Computed values

Calculations on gaseous ZrCl3(NCMe) (name: (acetonitrile)trichlorozirconium) with ωB97M-V//ωB97X-D3(BJ) (remark: not checked against measurements) yield an adiabatic electron affinity of 2.79 eV.
Calculations on gaseous SbCl2(OMe2) (name: dichloro(dimethyl ether)antimony) with ωB97M-V//ωB97X-D3(BJ) (remark: not checked against measurements; a ground state's spin is unsure) yield an adiabatic electron affinity (the anion is in loosely held pieces) of 1.85 eV.
With B2GP-PLYP-D3(BJ)//ωB97X-D3(BJ), we obtain for gaseous Mg(OH)(dmap) (name: (1-dimethylamino-2-propoxo)(hydroxo)magnesium) (remark: not checked against measurements; the ion is at best metastable; a dipole-bound anion wouldn't show in this basis) an adiabatic electron affinity of -0.16 eV.
Calculations on gaseous AuCl(PMe3) (name: chloro(trimethylphosphine)gold) with CCSD(T)//ωB97X-D3(BJ) (remark: not checked against measurements; the ion is at best metastable; a dipole-bound anion wouldn't show in this basis) yield an adiabatic electron affinity (the anion is in loosely held pieces) of -0.57 eV.
With PBE0-D3(BJ)//ωB97X-D3(BJ), we obtain for gaseous SnH2(CO) (name: carbonyldihydridotin) (remark: not checked against measurements; another form is lower in this method) an adiabatic electron affinity (the anion is in loosely held pieces) of 0.79 eV and an anion vertical detachment energy (the anion is in loosely held pieces) of 1.30 eV.
With B2GP-PLYP-D3(BJ)//ωB97X-D3(BJ), we obtain for gaseous FeCl(CO) (name: carbonylchloroiron) (remark: not checked against measurements; spin-contaminated; this method's vertical and adiabatic electronic energies are in an impossible order, so at least one is poor) an adiabatic electron affinity of 1.49 eV and an anion vertical detachment energy of 1.15 eV.
Calculations on gaseous Hf(O)H2 (name: dihydridooxohafnium) with ωB97M-V//ωB97X-D3(BJ) yield an adiabatic electron affinity of 1.35 eV.
Calculations on gaseous Ga(NH2)(NHtBu)2 (name: amidobis(tert-butylamido)gallium) with B2GP-PLYP-D3(BJ)//ωB97X-D3(BJ) (remark: not checked against measurements; the ion is at best metastable) yield an adiabatic electron affinity of -0.15 eV and an anion vertical detachment energy of 0.96 eV.